According to r2SCAN+rVV10, the reaction O-H* + Ge2H6 → O-GeH3* + GeH4 (first ligand exchange; GeH3 = germyl) on (-111) surface of monoclinic HfO<sub>2</sub>, hydroxylated with 2.3 terminal and 2.3 bridging OH per nm² (1.31 nm² cell) has a ZPVE correction to ΔE‡ referenced to the adsorbed reactants of -0.03 eV, a zero-point correction to E<sub>TS</sub> − E(separated reactants) of 0.02 eV, a vibrational zero-point contribution to the adsorption energy ΔE<sub>ads</sub> in the pre-reaction complex of 0.04 eV and a ZPE correction to the reaction energy from separated reactants to separated products of -0.07 eV.